We ran GW (G₀W₀@PBE) on ScGaN2 [No. 156] (in the unit cell of ScInN2) and found that its theoretical energy band gap is 1.95 eV.

When NaLi2Sb [No. 225] is calculated with PBE0@PBE, the theoretical energy band gap is 1.83 eV.